Calculated properties

Task: estimate the HSE06 result for CaMnSi2O6 [C2/c].
Answer: calculated least direct gap 4.85 eV

Q: What does HSE06 give for Ti$_2$GaS$_4$ [No. 227]?
A: The calculated least direct gap is 0.61 eV.

Task: estimate the HSE06 result for lithium zinc vanadate [No. 74].
Answer: calculated least direct gap 4.30 eV and calculated band gap with spin-orbit coupling 4.26 eV

Task: estimate the HSE06 result for OsCuBaO$_6$ [No. 5].
Answer: calculated least direct gap 1.38 eV and calculated band gap with spin-orbit coupling 1.27 eV